We ran AM05 on Ag3Sn (P6_3/mmc) and found that its average DOS within approximately ±0.2 eV of the Fermi level is 0.273 states/eV per atom.
We ran WC on CoCu (R-3m) (under 10 GPa pressure) and found that its average DOS within approximately ±0.2 eV of the Fermi level is 0.958 states/eV per atom, its ⟨v_F⟩ is 3.465 10⁵ m/s, its spin polarization around the Fermi energy is -63.15 % and its highest spin magnetic moment among all atomic sites is 1.553 μB.